compound  case  functional  min. Hf-O bond distance [Å]  Hf-O bond length (max) [Å]  Hf(surface)-O(adsorbate) bond distance [Å]
hydroxyl-covered monoclinic HfO$_2$(-111) with OH densities of 2.3 nm⁻² (terminal) and 2.3 nm⁻² (bridging)  surface Hf atom (bonded to 6 O, and to O of the adsorbate; 1.9 Å below the adsorbate-free surface's top heavy atom; one of 2 alike) beside intact adsorbed tricarbonyl(2,3-dimethylbutadiene)ruthenium, coverage = 0.76/nm2  r2SCAN+rVV10  2.00  2.24  2.48